Formula; Case; Functional; Reaction entropy change ΔS at 298 K and a pressure of 1 bar [J/(mol K)]; ZPE correction to ΔH_rxn [kJ mol⁻¹]
gas-phase protolysis of the Rh–Cp bond in Rh(CH2CHCHCH2)Cp by CH3OH, giving Rh(CH2CHCHCH2)(CH3O) + CpH; -; ωB97X-D3(BJ); 24.4; -4.1
protolytic elimination of HCl from CoCl2 + H2O2 to form Co(OOH)Cl in the gas phase; -; ωB97X-D3(BJ); 7.0; -11.4
the gas-phase ligand exchange Nb(CH3)3Cl2 + Zn(C2H5)2 → Nb(C2H5)(CH3)2Cl2 + Zn(C2H5)(CH3); -; ωB97X-D3(BJ); 12.9; 0.4
the gas-phase reaction Ru(EtCp)(dmpd) + Si(NH2)4 → Ru(EtCp)(NH2) + Si(NH2)3(CH(C(CH2)(CH3))2); "second reactant: a molecular model of an amino group; surface modeled: silicon nitride; dmpd: 2,4-dimethylpentadienyl"; ωB97X-D3(BJ); 62.6; -9.0